Simulation summary

1. Ba4N2HBr(11-20) surface (space group R-3m), 6.0-Å-thick slab: r2SCAN+D3(BJ)-ATM valence band maximum below the vacuum level 2.35 eV
2. ZnTe (space group P6422), (11-20) surface, 5.0 Å film: HSE06 hybrid DFT valence band maximum below the vacuum level 5.35 eV; vs expt.: ZnTe (cubic): ionisation energy = 5.76 eV (298 K, photoelectric threshold)